When GaAl4As5 (space group I-4) is calculated with r2SCAN, the a is 8.975 Å, the unit-cell edge length c is 5.676 Å, the D_calc is 4.011 g/cm^3 and the mean nearest-neighbour (NN) spacing is 2.457 Å.